According to RPBE//rev-vdW-DF2, the reaction CH3CH2OH* → CH2CH2OH* + H* on Rh(111) precovered with 1.9 (Cp) per nm² (1.57 nm² cell) (remark: the reactant is unbound in this method, so this means little) has an ETS − EIS, with the adsorbed reactant as initial state of 1.03 eV.
According to r²SCAN, antimony at the coincidence-lattice interface between the (001) faces of Mo and TiN (site of lowest segregation energy, one solute atom per 0.79 nm², near-coincidence match of 8:9 surface cells, in-plane rotation 45°, misfit accommodated by straining TiN -0.7% and -0.7%) (remark: an idealized interface, with no sites tried inside the TiN) has a shortest Sb-Mo distance from the solute of 2.76 Å, a shortest Sb-Ti distance from the solute of 2.80 Å, a shortest Sb-N distance from the solute of 3.35 Å, a net Bader charge of the Sb solute of -0.68 e and a V_Voronoi of the Sb solute of 17.6 Å³.
According to r²SCAN+rVV10, an orthorhombic (Pca2_1) Hf0.5Zr0.5O2(001) ferroelectric capacitor with Hf(0001) electrodes at zero bias (8 cation planes thick, ordered alloy, hcp Hf strained to fit the film, abrupt single-domain model, polarization counted from cubic fluorite, polarized from bottom to top, with one O moved from the film's outermost layer into the electrode at the bottom interface, one per 79 Å², neutral cell, planes counted from the interface that the polarization points away from) (remark: not checked against measurements; the electrode is strained by up to 5.1%) has an average cation Bader charge in cation layer 1 of 2.22 e, an average cation Bader charge in cation layer 2 of 2.67 e, an average cation Bader charge in cation layer 3 of 2.67 e, an average cation Bader charge in cation layer 4 of 2.67 e, an average cation Bader charge in cation layer 5 of 2.67 e and an average cation Bader charge in cation layer 6 of 2.67 e.
At the rev-vdW-DF2 level, the band of the bend of OH bonded to two Zn (the 3rd highest in wavenumber of 3 such; one mode per cell) at the reacting site before the step O-MoO2Cl* + H2O → O-MoO2(OH)* + HCl (earlier: MoO2Cl2 binds at O-H and loses Cl as HCl) on a-InGaZnO4 surface at a coverage of 6.9 OH/nm² (slab model with a cell area of 1.2 nm²) (remark: not checked against measurements; one small patch, and a learned potential made the glass) shows an out-of-plane IR intensity per cell of 18 km/mol.
At the PW6B95-D3(BJ)//ωB97X-D3(BJ) level, the gas-phase protolysis Pt(MeCp)(CH3)3 + CH3CH2OH → Pt(CH3CH2O)(CH3)3 + MeCpH (MeCpH: 1-methylcyclopentadiene) (remark: the same calculation in ωB97M-V missed its lab check on activation energies; the saddle lies below the separated products) shows a Δ‡H at 298 K (singlet PES, referenced to separated reactants) of 88.4 kJ mol⁻¹.
According to r²SCAN+rVV10, a C atom (bonded to 2 O and C) of intact adsorbed acetic acid on (0001)-oriented AlN with three-quarters of a monolayer of fluorine atoms, referenced to the topmost aluminum layer (at a coverage of 1.00/nm²) (remark: the slab has an unscreened polarization field; a bond of the surface opens) has a shortest C–O bond length of 1.23 Å, a C-O bond length (max) of 1.37 Å, a r(C-C) of 1.47 Å and a height above the topmost non-hydrogen atom of the adsorbate-free surface of 0.6 Å.
According to r²SCAN+rVV10//rev-vdW-DF2, Co(CH2CHCH2)(CO)3 adsorbed on Si-terminated CoSi2(111) precovered with 8.1 Cl per nm² (1.49 nm² cell) (remark: the same calculation in rev-vdW-DF2 missed its lab check on clean surfaces; the surface itself rearranges) has an E_ads (negative if bound) of -0.48 eV and an adsorption energy relative to that on the clean surface (positive = destabilized) of 0.14 eV.
According to rev-vdW-DF2, Al(dmap)I2* → AlI2* + dmap* on Ni2Al3(10-11) terminated by Al (dmap: 1-dimethylamino-2-propoxide) (remark: this method puts whole depositions too far uphill) has a ΔE of reaction with adsorbates at infinite separation of -0.32 eV.
According to r²SCAN+rVV10, wurtzite GaN alloyed with Li and Hf at 2.08% and 4.17% of the cation sites, respectively (unstressed, one Ga45Hf2LiN48 SQS, uniform polarity inversion across the flat-layer hexagonal state) has an anion switching displacement relative to the cations (mean) of 1.267 Å and an average effective charge carried by an anion during switching of -2.97 e.
According to ωB97M-V//ωB97X-D3(BJ), gaseous Nb(SiMe3)F4 (name: tetrafluoro(trimethylsilyl)niobium) has a Nb 4d component of the MO hosting the attached electron after geometry relaxation of the anion of 76 %, a F 2p component of the MO hosting the attached electron after geometry relaxation of the anion of 16 %, a proportion of the additional electron's orbital in the relaxed negative ion not described by the free atoms' occupied shells of 7 % and an RMS orbital radius of the additional electron in the relaxed negative ion of 1.4 Å.
At the HISS level, Mg on Ga's site with added H near the interface of Si3N4 on the polar faces of GaN (5.9 Å inside GaN from interface 1, Si3N4/GaN on the (0001) Ga face) (remark: one site in one model; not checked against measurements) shows a binding energy with respect to free atomic hydrogen (positive if favorable) for a Fermi level at the GaN valence band edge of 4.39 eV, a H removal energy referenced to the free atom at EF = (Ec + Ev)/2 of GaN (positive if bound) of 2.37 eV and a H binding energy relative to the gas-phase atom (positive when bound, electron chemical potential at the GaN CBM) of 0.34 eV.
At the r²SCAN level, an O atom (bonded to 3 Ga; 2.57 Å from the defect) at interstitial H (charge -1; as H on metal; nearest metals Ga at 1.8 Å, In at 2.0 Å, In at 2.1 Å, Ga at 3.0 Å and Ga at 3.6 Å) in amorphous In-Ga oxide (In:Ga = 1:2) (remark: not checked against measurements; a learned potential made the glass; usually not the lowest form at this charge; without the cell's charged background, about 0.2 eV higher per unit of positive charge; with the core hole its sign may differ) shows an initial-state O 1s core-level shift (CLS) from the mean O binding energy in the defect-free film of -0.22 eV and an initial-state oxygen 1s core-electron binding energy minus that of the same atom without the defect of -0.12 eV.
According to r²SCAN+rVV10, the etch step H(g) → H (on the site's neighbour Ge), with the surface's Ge-Ge parted (the first reaction of H• near the Ge-Ge back bond of (*Ge)2GeF2; once the site has reacted with 1 F2) on Ge(111) with a single fluorine atom chemisorbed on each first-layer germanium atom (lateral cell size: 1.25 nm²) (remark: an adsorbed atom starts beneath the surface) has a Δμz per cell (surface with adsorbed products − initial surface, z pointing out of the surface) of 0.13 e Å.
According to HSE06 on r²SCAN+rVV10 geometries, N:ZrO2 (antipolar Pbca, N on 3.12% of anion sites, compensating V_O on 1.56% of O sites) (epitaxially matched to polar-phase (111) at +2% in-plane biaxial strain, oriented to minimize its own energy, Zr32O61N2 cell) (remark: not checked against measurements) has a highest occupied energy level vs. that of the ferroelectric Pca2_1 film, aligned on the anions of -0.04 eV and an E_CBM − E_CBM(polar Pca21 film), aligned at the anions of 0.04 eV.
According to RPBE//r²SCAN+rVV10, the reaction Hf* + F* + Sn(acac)2(g) → Hf(acac)* + SnF(acac)(g) at a top Hf atom (originally bonded to 6 F; already out on the surface, 6.3 Å from its lattice site) on fluorinated m-HfO2(-111), F areal density 18.3 × 10¹⁴ cm⁻² (after surface restructuring, in a cell of 1.31 nm²) (remark: not checked against measurements; the surface has many rebuilt forms, and lower ones may exist; the surface is metastable, as it has a lower form) has a ligand uptake energy (negative = exothermic) of -0.11 eV.
According to DFT-LDA, an antiparallel bilayer of CdI2-type ZnBr2 on PtSe2 midway between AbC AcB and AbC BaC stacking (sites lettered from the bottom, anions in capitals, strained to a common lattice) (remark: not checked against measurements) has a ΔE vs. AbC AcB stacking of 10.64 meV per unit cell, an interlayer spacing d (between the facing atomic planes) of 3.175 Å and an electrostatic potential step Δφ across the slab (vacuum above minus below) of 200.9 mV.